First-principles data

According to r2SCAN+rVV10, a C atom (in C4H10Ga; bonded to 3 H and C; one of 2 alike) of the adsorbed product of the step O-H* + GaEt3 → O-GaEt2* + C2H6 on α-cristobalite SiO₂(101) surface with 4.9 single silanol groups per nm² (adsorbed at a surface density of 0.61 × 10¹⁴ per cm²) (remark: the product may have lower forms) has a bond distance R(C–H) of 1.09 Å, a d(C–C) of 1.53 Å and a vertical distance above the highest heavy atom of the adsorbate-free surface of 1.5 Å.